La2CoNiO6 in R-3 by vdW-DF-cx (remark: doubtful) → degree of spin polarisation around EF -59.52 %